Simulation summary

Ga2O3 in the amorphous phase, O atom (bonded to 3 Ga at 1.85 to 2.00 Å) (the higher in coupling of 2 such), non-defective cell, melt-quench realization 3; r²SCAN with semicore states (remark: such values missed their lab check; a learned potential made the glass); C_Q (e²qQ/h) of ¹⁷O 5.97 MHz
InGaZnO4 in the amorphous phase, O atom (bonded to 1 In, 1 Ga and 1 Zn; 3.73 Å from the defect) at interstitial H (charge +1; as a hydroxyl; nearest metals Ga at 2.4 Å, Zn at 2.5 Å, Zn at 2.7 Å, Zn at 2.8 Å and Ga at 2.9 Å); LAK on r²SCAN geometries (remark: such values missed their lab check; a learned potential made the glass; includes a lasting rearrangement of the glass); C_Q (e²qQ/h) of ¹⁷O 5.26 MHz
amorphous In-Ga-Zn-O (In:Ga:Zn = 1:3:6), O atom (bonded to 1 Ga and 2 Zn; to 1 Ga and 3 Zn without the defect; 3.75 Å from the defect) at an O vacancy holding two H (charge 0; as two H on metals; the missing O was bonded to 1 Ga and 3 Zn; nearest metals Zn at 2.0 Å, Zn at 2.1 Å, Ga at 2.6 Å, Zn at 2.8 Å and Zn at 3.3 Å); HSE06 on r²SCAN geometries (remark: such values missed their lab check; a learned potential made the glass); C_Q (e²qQ/h) of ¹⁷O 5.14 MHz
amorphous In-Ga-Zn-O (In:Ga:Zn = 5:1:3), O atom (bonded to 2 In and 1 Ga; to 2 In, 1 Ga and 1 Zn without the defect; 3.02 Å from the defect) at interstitial H (charge +1; as a hydroxyl; nearest metals Zn at 2.6 Å, In at 2.8 Å, Zn at 2.8 Å, In at 2.9 Å and Ga at 3.0 Å); HSE06 on r²SCAN geometries (remark: such values missed their lab check; a learned potential made the glass; includes a lasting rearrangement of the glass); C_Q (e²qQ/h) of ¹⁷O 3.47 MHz
amorphous In-Ga-Zn-O (In:Ga:Zn = 10:1:1), O atom (bonded to 2 In and 1 Ga; 3.49 Å from the defect) at interstitial H (charge +1; as a hydroxyl; nearest metals In at 2.7 Å, In at 2.7 Å, In at 2.8 Å, In at 2.8 Å and In at 2.9 Å); HSE06 on r²SCAN geometries (remark: such values missed their lab check; a learned potential made the glass); C_Q (e²qQ/h) of ¹⁷O 4.10 MHz
amorphous In-Ga-Zn-O (In:Ga:Zn = 4:2:3), O atom (bonded to 3 In and 1 Zn; 2.91 Å from the defect) at interstitial H (charge +1; as a hydroxyl; nearest metals Zn at 2.4 Å, Zn at 2.5 Å, Ga at 2.6 Å, In at 2.7 Å and In at 2.8 Å); LAK on r²SCAN geometries (remark: such values missed their lab check; a learned potential made the glass; the sign means little, as η is near 1); C_Q (e²qQ/h) of ¹⁷O 0.91 MHz
amorphous In-Ga-Zn-O (In:Ga:Zn = 1:3:2), O atom (neighbours Ga at 1.87 Å (which has 4 O), Ga at 1.89 Å (6 O), In at 2.11 Å (5 O); 2.99 Å from the defect) at an O vacancy holding one H (charge -1; as H on metal; the missing O was bonded to 2 Ga and 1 Zn; nearest metals Zn at 1.9 Å, Ga at 2.0 Å, Ga at 2.7 Å, Ga at 3.2 Å and In at 3.4 Å); LAK on r²SCAN geometries (remark: such values missed their lab check; a learned potential made the glass; metals trap two of the electrons, and in HSE06 such forms are almost never as stable as charge +1); C_Q (e²qQ/h) of ¹⁷O 4.61 MHz; EFG asymmetry parameter η 0.23
amorphous ternary oxide containing indium and zinc in a mole ratio of 1 to 1, O atom (bonded to 2 In and 2 Zn; 3.11 Å from the defect) at an O vacancy holding one H (charge +1; as H on metal; the missing O was bonded to 3 In and 1 Zn; nearest metals Zn at 1.9 Å, In at 2.2 Å, In at 2.6 Å, In at 2.7 Å and Zn at 2.7 Å); DFT (r2SCAN) (remark: such values missed their lab check; a learned potential made the glass); C_Q (e²qQ/h) of ¹⁷O -1.80 MHz; EFG asymmetry parameter η 0.66
amorphous In-Ga-Zn oxide (In:Ga:Zn = 2:2:1), O atom (bonded to 1 In and 2 Ga at 1.86 to 2.14 Å), defect-free, quenched sample 6; HSE06 on r²SCAN geometries (remark: such values missed their lab check; a learned potential made the glass); C_Q (e²qQ/h) of ¹⁷O 3.53 MHz
amorphous In-Ga-Zn oxide (In:Ga:Zn = 2:3:1), O atom (bonded to 2 In, 1 Ga and 1 Zn; 3.64 Å from the defect) at interstitial H (charge +1; as a hydroxyl; nearest metals Ga at 2.4 Å, Ga at 2.5 Å, Ga at 2.8 Å, Ga at 2.8 Å and In at 3.2 Å); DFT (r2SCAN) (remark: such values missed their lab check; a learned potential made the glass); C_Q (e²qQ/h) of ¹⁷O 3.21 MHz; EFG asymmetry parameter η 0.44
amorphous In-Ga-Zn-O (In:Ga:Zn = 3:1:1), O atom (bonded to 4 In; 3.42 Å from the defect) at an O vacancy holding two H (charge +2; as one H on metal and a hydroxyl; the missing O was bonded to 3 In; nearest metals In at 1.8 Å, In at 2.5 Å, In at 2.7 Å, Zn at 3.3 Å and In at 3.5 Å); HSE06 on r²SCAN geometries (remark: such values missed their lab check; a learned potential made the glass); C_Q (e²qQ/h) of ¹⁷O -2.76 MHz
amorphous ternary oxide containing indium and gallium in a mole ratio of 1 to 1, O atom (bonded to 3 In and 1 Ga at 2.09 to 2.32 Å), non-defective cell, melt-quench realization 2; r²SCAN with semicore states (remark: such values missed their lab check; a learned potential made the glass); C_Q (e²qQ/h) of ¹⁷O -1.79 MHz